## Pb4Bi (R-3m)
r2SCAN results
net spin moment: 0.00 μB/atom

## hexagonal Zr6PdPb2 intermetallic (P-62m)
r2SCAN results
net spin moment: 0.00 μB/atom

## K2ZrTe3 (P21/c)
r2SCAN+rVV10 results
net spin moment: 0.00 μB/atom

## tetragonal KAg3Ga20S32 (potassium silver gallium sulfide) (I-42m)
HSE06 results
net spin moment: 0.00 μB/atom

## triclinic FeZn15Sn16Sb16As16 (P1)
r2SCAN+rVV10 results
net spin moment: 0.00 μB/atom

## tetragonal MgTaN2 (magnesium tantalum nitride) (I41/amd)
r2SCAN results
net spin moment: 0.00 μB/atom

## brucite Mg(OH)2 (P-3m1)
r2SCAN+rVV10 results
net spin moment: 0.00 μB/atom

## monoclinic Ca4Cu3Al intermetallic (Cm)
r2SCAN results
net spin moment: 0.00 μB/atom

## orthorhombic SrSnO2 (strontium tin oxide) (Pmmn)
HSE06+D3 results
net spin moment: 0.00 μB/atom

## monoclinic Sr2InRuO6 (strontium indium ruthenium oxide) (P21/c)
r2SCAN results
net spin moment: 0.00 μB/atom

## orthorhombic Sc2Ta3Ge4 (scandium tantalum germanide) (Pnma)
r2SCAN results
net spin moment: 0.00 μB/atom

## trigonal Mn2TiSe6 (manganese titanium selenide) (P-3m1)
r2SCAN+rVV10 results
remark: the magnetic order is undecided
net spin moment: 0.67 μB/atom

## monoclinic Cu8NiV7O32 (copper nickel vanadium oxide) (Cm)
r2SCAN+U+rVV10 results
net spin moment: 0.00 μB/atom

## NaLaS2 (I41/amd)
r2SCAN+rVV10 results
net spin moment: 0.00 μB/atom

## tetragonal NbAu3 intermetallic (P4/mmm)
r2SCAN results
net spin moment: 0.00 μB/atom

## monoclinic CuAs2 (copper arsenide) (C2/c)
r2SCAN results
net spin moment: 0.00 μB/atom

## orthorhombic Y3WB7 (yttrium tungsten boride) (Cmcm)
r2SCAN results
net spin moment: 0.00 μB/atom

## triclinic Ca16RhSi7O32 (P1)
r2SCAN results
remark: the magnetic order is undecided
net spin moment: 0.02 μB/atom

## orthorhombic Sc4P3Se (Cmmm)
r2SCAN+rVV10 results
net spin moment: 0.00 μB/atom

## monoclinic Fe2TiO5 (ferric titanate) (C2/c)
r2SCAN+U results
net spin moment: 0.00 μB/atom

## Ho2Ir2Si (C2/c)
r2SCAN results
remark: 4f moments left out
net spin moment: 0.00 μB/atom

## monoclinic Ca2LaFe2GaO8 (Pm)
HSE06 results
net spin moment: 0.00 μB/atom

## trigonal InGaSeS (P-3m1)
r2SCAN+rVV10 results
net spin moment: 0.00 μB/atom

## rhombohedral Ge3As2Se6 (R-3m)
r2SCAN+rVV10 results
net spin moment: 0.00 μB/atom

## cubic Nb6ReAu intermetallic (Pm-3)
r2SCAN results
net spin moment: 0.00 μB/atom

## monoclinic Ti3SnO7 (titanium tin oxide) (P21/m)
r2SCAN results
net spin moment: 0.00 μB/atom

## orthorhombic Nd2PdO4 (neodymium palladium oxide) (Cmce)
r2SCAN results
remark: 4f moments left out
net spin moment: 0.00 μB/atom

## cubic La3ZnN (lanthanum zinc nitride) (Pm-3m)
r2SCAN results
net spin moment: 0.00 μB/atom

## tetragonal BeZnSn2As4 (beryllium zinc tin arsenide) (I-4)
r2SCAN results
net spin moment: 0.00 μB/atom

## CaVO2 (R-3m)
HSE06 results
net spin moment: 0.00 μB/atom

## orthorhombic SrCd4Ge2 (strontium cadmium germanide) (Cmmm)
r2SCAN results
net spin moment: 0.00 μB/atom

## hexagonal VGe2 (vanadium digermanide) (P6222)
PBEsol results
net spin moment: 0.00 μB/atom